DFT results

Formula  Space group  Case  Method  Remark  Net spin on the atom (in its Voronoi cell) [electrons]
m-hafnium oxide  -  C incorporated on the O sublattice complexed with Mg incorporated on the Hf sublattice, charge 0, spin 1, on the O site with 3 Hf at a mean 2.08 Å, about C1 symmetry, nucleus: Hf with 6 O at 2.03 to 2.28 Å and 1 C at 2.47 Å, 2.47 Å from the atom with the most spin  DD-PBE0 on HSE06 geometries  the ground state is unsure  0.086
4H-SiC  P63mc  vanadium (V, which isn't a vacancy) on Si's site, 4H polytype, charge 0, spin 1/2, on the quasi-cubic site of Si, about Cs symmetry, nucleus: C with 3 Si at 1.87 to 1.88 Å and 1 V at 1.99 Å, 1.99 Å from the atom with the most spin  r2SCAN on HSE06 geometries  -  -0.007